1. CoSn (C2/m): DFT (r2SCAN) occupation n_3d per Co atom 8.0, occupied Co 3d band center relative to the Fermi level -2.00 eV, occupation n_5s per Sn atom 1.4, occupied Sn 5s band center relative to the Fermi level -7.91 eV, occupation n_5p per Sn atom 2.8, occupied Sn 5p band center relative to the Fermi level -3.82 eV
2. CaScB4 (P6/mmm): DFT (r2SCAN) ΔH_f -0.6 eV atom⁻¹
3. Na2AgSnCl8 (P-1): hybrid DFT (HSE06) highest Ag on-site moment magnitude within atom-centered spheres 0.41 Bohr magnetons, highest Cl on-site moment magnitude within atom-centered spheres 0.13 Bohr magnetons
4. MgIn2VF6 (Fm-3m): r2SCAN+U shifted to the HSE06 gap direct-transition absorption coefficient α(589 nm) 0.00 per μm, ideal solar cell efficiency for a 0.5 μm thick absorber with direct absorption only 1.5 %
5. Ca2VO3(AsO4) (Cm): DFT (r2SCAN) C44 50.2 GPa, C55 48.7 GPa, C66 33.8 GPa, C15 -11.0 GPa, C25 23.6 GPa, C35 7.5 GPa
6. Rb2PuS3 (C2/m): r2SCAN+rVV10 closest Pu–S contact distance 2.72 Å, closest Rb–S contact distance 3.14 Å
7. Sc5Zr4 (I4/mmm): DFT (r2SCAN) occupation n_3d per Sc atom 1.8, occupied Sc 3d band center relative to the Fermi level -1.02 eV, occupation n_4d per Zr atom 3.2, occupied Zr 4d band center relative to the Fermi level -1.27 eV
8. Cr3O8 (C2/m): r2SCAN+U+rVV10 shifted to the HSE06 gap long-wavelength refractive index 2.53, optical dielectric constant 6.39, n at 589 nm 2.95, optical anisotropy Δn in the long-wavelength limit 0.326, Δn(589 nm) 0.713, direct-transition absorption onset at α = 1 × 10⁴ cm⁻¹ 2.07 eV
9. K8H3Br4Cl (R-3m): r2SCAN+rVV10 conduction-band effective mass parallel to the ab plane 0.61 m0, m_e*[001] 0.57 m0
10. Ba4Nb3O10 (I4/mmm): DFT (r2SCAN) average Bader charge of Ba 1.54 e, average Bader charge of Nb 2.46 e, average Bader charge of O -1.36 e
11. MoNi14Rh (Amm2): DFT (r2SCAN) bulk resistivity times mean free path along the axis where the product is largest 18.4 ×10⁻¹⁶ Ω m², charge-current spin polarization P_j 9 %
12. CaInNbO5 (C2/c): DFT (r2SCAN) In quadrupolar coupling constant C_Q (absolute value) 151 MHz, highest zero-field quadrupole resonance frequency of the In nuclei 24.6 MHz, V_zz at the Nb nucleus 6.18 ×10²¹ V/m², EFG asymmetry parameter η at the Nb site 0.93, Nb quadrupolar coupling constant C_Q (absolute value) 47.8 MHz, highest zero-field quadrupole resonance frequency of the Nb nuclei 7.38 MHz